Calculated properties

Ta_3 on bare CoSi₂(111) terminated by a Si-Co-Si trilayer, lowest form found, unreacted with the surface
functional: RPBE
remark: the same calculation in r2SCAN+rVV10 missed its lab check; a much lower form counts as reacted only by a slightly stretched bond; rests on an intact structure that is metastable against reacting with the surface
Eb/n relative to isolated adatoms (positive = attractive): -0.63 eV
energy to remove one atom from the cluster as an isolated adatom: 0.29 eV
energy per metal atom referenced to the bulk phase of the metal: 0.59 eV
per-atom atomization energy of the supported cluster, to free atoms and the bare surface: 6.88 eV